Computed values

Calculations on a (130)-oriented La$_2$Co$_3$NiB$_4$ surface in C222 (no spin) with r2SCAN meta-GGA yield a surface energy per unit area of 1.98 J/m^2. With r2SCAN+U, we obtain for YPtCrO$_5$ in P$\bar{1}$ a calculated band gap E$_g$ of 0.58 eV. Calculations on Co$_6$Pd$_2$B in P4/mmm with r2SCAN meta-GGA yield a bulk modulus B$_0$ of 187 GPa. Calculations on Ti$_2$FeNiPbSb in R3m with GGA-PBEsol (remark: the magnetic order is undecided) yield a maximum on-site magnetic moment of 0.28 μB, a magnetic polarization J of 0.00 T, a magnitude of the spin polarisation of the Fermi-level density of states of 0.00 % and a lowest energy among non-FM spin configurations, referenced to FM of -2 meV per magnetic atom. With HSE06 hybrid DFT, we obtain for ScV$_2$O$_6$ in Cm (remark: the magnetic order is undecided) a maximum on-site magnetic moment of 0.69 μB, a magnetic polarization J of 0.10 T and a lowest energy among non-FM spin configurations, referenced to FM of 0.0 meV per magnetic atom. With r2SCAN meta-GGA, we obtain for K$_3$NaCd$_2$Bi$_2$O in Immm a density ρ of 5.17 g cm⁻³, an energy above the convex hull of competing phases of 48 meV per atom, an E$_{coh}$ of 2.14 eV/atom and a N(E$_F$) of 0.06 per eV per atom. Calculations on Co$_2$Pd$_3$ in P4$_1$32 with r2SCAN meta-GGA yield a shear elastic modulus of 59 GPa and a modulus of elasticity of 159 GPa. With HSE06 hybrid DFT, we obtain for calcium metaborate(IV) a calculated band gap E$_g$ of 8.28 eV. Calculations on Fe$_{12}$ThO$_{20}$ in F23 with r2SCAN+U, by a search for non-collinear orders yield a net magnetisation with non-collinear spins allowed of 0.00 μB per formula unit. Calculations on a (001)-oriented AcFeNiGe$_2$ surface in I$\bar{4}$m2 with r2SCAN meta-GGA yield an E$_{vac}$ − E$_F$ of 2.27 eV. With HSE06 hybrid DFT, we obtain for YMgCl$_4$ in P$\bar{3}$m1 a calculated smallest direct band-gap energy E$_g$,dir of 1.79 eV. With linear response in PBEsol, we obtain for Zr$_5$NbC$_5$ in C2/m an electron-phonon interaction constant λ of 0.35. With r2SCAN meta-GGA, we obtain for γ′-TiNi$_3$ a density ρ of 8.16 g cm⁻³, an energy above the convex hull of competing phases of 17 meV per atom, an E$_{coh}$ of 5.11 eV/atom and a N(E$_F$) of 0.18 per eV per atom. With r2SCAN+rVV10, we obtain for MgZnBeS$_3$ in R3m a density ρ of 2.89 g cm⁻³, an energy above the convex hull of competing phases of 103 meV per atom and an E$_{coh}$ of 3.97 eV/atom. With r2SCAN meta-GGA, we obtain for La2V2Ge3 in Cmmm a density ρ of 6.49 g cm⁻³, an energy above the convex hull of competing phases of 337 meV per atom, an E$_{coh}$ of 4.50 eV/atom and a N(E$_F$) of 0.44 per eV per atom. Calculations on Y$_2$NiBi$_4$ in P4/nmm with r2SCAN+rVV10 yield a calculated band gap E$_g$ of 0.00 eV.